VNi3Se4 (P-42m)
functional: PBEsol
lowest optical-branch frequency at the BZ center (negative for an imaginary mode): 59.36 cm-1

LaCoIr (Imma), at 20 GPa
functional: r²SCAN
lowest optical-branch frequency at the BZ center (negative for an imaginary mode): 69.09 cm-1

KInO2 (R-3m)
functional: PBEsol
lowest optical-branch frequency at the BZ center (negative for an imaginary mode): -117.3 cm-1

Ti6Ga2Se (Fm-3m)
functional: PBEsol
lowest optical-branch frequency at the BZ center (negative for an imaginary mode): 93.26 cm-1

La3Ni2Ge2 (Immm)
functional: PBEsol
lowest optical-branch frequency at the BZ center (negative for an imaginary mode): 36.74 cm-1

BaRh3Pb2 (P6/mmm)
functional: PBEsol
lowest optical-branch frequency at the BZ center (negative for an imaginary mode): -29.14 cm-1

CoNi2Ge (P4/mmm)
functional: SevenNet-l3i5 (machine-learned potential)
lowest optical-branch frequency at the BZ center (negative for an imaginary mode): 125.9 cm-1

InAlS3 (P6_3/mmc), +2% biaxial strain in the (10-10) plane, other dimensions held
functional: PBEsol
lowest optical-branch frequency at the BZ center (negative for an imaginary mode): -75.44 cm-1

Ga2B2N3Sb (R3m)
functional: PET-OMAD-S (machine-learned potential)
lowest optical-branch frequency at the BZ center (negative for an imaginary mode): 47.39 cm-1

NaLiHgTe2 (I-4m2)
functional: AM05
lowest optical-branch frequency at the BZ center (negative for an imaginary mode): 49.47 cm-1

SiGe3 (P-4m2)
functional: LDA
lowest optical-branch frequency at the BZ center (negative for an imaginary mode): 84.45 cm-1

FePdNi6 (P4/mmm)
functional: r²SCAN
lowest optical-branch frequency at the BZ center (negative for an imaginary mode): 132.8 cm-1